Simulation summary

[HSE06] Nb₂SSeTe₂ in #156, P3m1-ordered, unlike-pair fraction 20% (remark: doubtful: it includes the strain energy of another functional's geometry): formation energy = -0.8 eV atom⁻¹
[HSE06] Al₂In₄N₃As₃ in #156 (remark: doubtful: it includes the strain energy of another functional's geometry): formation energy = 0.0 eV atom⁻¹
[HSE06] VLaSe₄ in #88: formation energy = -1.2 eV atom⁻¹
[SevenNet-l3i5 (machine-learned potential)] Sn₄Pt in #68: formation energy = -0.3 eV atom⁻¹
[rSCAN] Ti₂ZrPb₃O₉ in #123 (remark: doubtful: it includes the strain energy of another functional's geometry): formation energy = -2.6 eV atom⁻¹
[r²SCAN] MoFeIrSi in R3m: formation energy = -0.3 eV atom⁻¹
[PET-OMat-S (machine-learned potential)] Ir₂Np in #166: formation energy = -0.5 eV atom⁻¹
[OFR2] Ni3CuInBi in P-6m2 (remark: doubtful: it includes the strain energy of another functional's geometry): formation energy = 0.2 eV atom⁻¹
[PET-MAD-S 1.6 (machine-learned potential)] InZnN in #129 (remark: doubtful: it includes the strain energy of another functional's geometry): formation energy = 0.2 eV atom⁻¹
[RPA@r²SCAN] TlAuCl₄ in #12: formation energy = -0.6 eV atom⁻¹
[HSE06] AuLaO₂ in #13: formation energy = -2.3 eV atom⁻¹
[r²SCAN] SnHgBeSe₄ in #82: formation energy = -0.5 eV atom⁻¹
[GGA-PBEsol] GaNiRhMn in #47: formation energy = -0.3 eV atom⁻¹
[LDA] La₅CdS₈ in #82 (remark: doubtful: it includes the strain energy of another functional's geometry): formation energy = -2.1 eV atom⁻¹
[mBEEF] SnCaS₂ in #227 (remark: doubtful: it includes the strain energy of another functional's geometry): formation energy = -1.3 eV atom⁻¹
[LDA] Ba2MnIn2O6 in R-3m (remark: doubtful: it includes the strain energy of another functional's geometry): formation energy = -1.9 eV atom⁻¹